Q: What does r2SCAN meta-GGA give for AlB2N3 in Cmc2_1, orthorhombic (at 12 GPa)?
A: The mean atomic volume is 7.0 Å3/atom.

Task: estimate the DFT (PBE) result for Ga5InAs6 in Cm, monoclinic.
Answer: ΔE_f -0.33 eV/atom

Q: What does DFT (PBEsol) give for MnCoPt in I4mm (+1% biaxial strain in the (100) plane)?
A: The total magnetic moment per atom is 0.00 μB per atom.

Task: estimate the DFT-LDA result for Ge2Bi2S2Te3 in Cm, monoclinic.
Answer: electron effective mass 0.27 m_0